Computed values

AlN, Mn-for-Al substitution (MnAl), charge 0, spin 2, about C3v symmetry, nucleus: Al with 4 N at 1.88 to 1.91 Å, 3.09 Å from the atom with the most spin, mean of 3 alike | r2SCAN on HSE06 geometries (remark: the isotropic part lacks core polarization) | ²⁷Al isotropic hyperfine coupling constant: 5.99 MHz | ²⁷Al dipolar hyperfine coupling b (A_∥ = a_iso + 2b): 0.78 MHz
α-Al2O3, Cr-for-Al substitution (CrAl), charge -1, spin 2, about C1 symmetry, nucleus: Al with 6 O at 1.86 to 1.99 Å, 3.46 Å from the atom with the most spin | DD-PBE0 on HSE06 geometries (remark: the isotropic part lacks core polarization) | ²⁷Al isotropic hyperfine coupling constant: 2.51 MHz | ²⁷Al dipolar hyperfine coupling b (A_∥ = a_iso + 2b): 0.58 MHz